First-principles data

DFT-r2SCAN predicts that FeCrO3 (R3c) has an E_f of -2.06 eV atom⁻¹.

DFT-r2SCAN gives Ta2Cr3B4 (P2_1/c, No. 14) a magnetic moment per atom of 0.00 μB/atom.